Simulation summary

## GaN, vacancy–Zn defect pair (Vac(N)–Zn(Ga)), charge +1, spin 1/2, about Cs symmetry, nucleus: Ga with 3 N at 1.89 Å, 3.51 Å from the atom with the most spin
r2SCAN on HSE06 geometries results
remark: this charge is never the stable one; the isotropic part lacks core polarization; in a test radical the isotropic part was over 25% off the all-electron value
⁶⁹Ga isotropic hyperfine coupling: 33.2 MHz
⁶⁹Ga anisotropic hyperfine parameter b (A∥ = a + 2b): 24.9 MHz